With PBEsol, we obtain for Sc2ZrGa2 (space group No. 127) an elastic constant C33 of 116.5 GPa, an elastic constant C44 of 65.48 GPa, a Poisson's ratio (Hill average) of 0.268, a longitudinal speed of sound in a polycrystal of 5.386 km/s, a transverse speed of sound in a polycrystal of 3.034 km/s and an elastic Debye temperature of 373.9 K.
With PBEsol, we obtain for YTiVIr2 (space group No. 22) (remark: doubtful: it relaxed to a cell whose proportions differ from the given one's by over 8%) an elastic constant C33 of 246.3 GPa, an elastic constant C44 of 47.61 GPa, a Poisson's ratio (Hill average) of 0.362, a longitudinal speed of sound in a polycrystal of 4.795 km/s, a transverse speed of sound in a polycrystal of 2.228 km/s and an elastic Debye temperature of 284.2 K.
Calculations on Ti5WMn4 (space group No. 123) with r2SCAN yield an elastic constant C33 of 270.9 GPa, an elastic constant C44 of 41.36 GPa, a Poisson's ratio (Hill average) of 0.390, a longitudinal speed of sound in a polycrystal of 5.712 km/s, a transverse speed of sound in a polycrystal of 2.427 km/s and an elastic Debye temperature of 342.2 K.
Calculations on Ca3Ni7Ge2 (space group No. 166) with r2SCAN yield an elastic constant C33 of 209.3 GPa, an elastic constant C44 of 52.52 GPa, a Poisson's ratio (Hill average) of 0.284, a longitudinal speed of sound in a polycrystal of 5.306 km/s, a transverse speed of sound in a polycrystal of 2.912 km/s and an elastic Debye temperature of 391.6 K.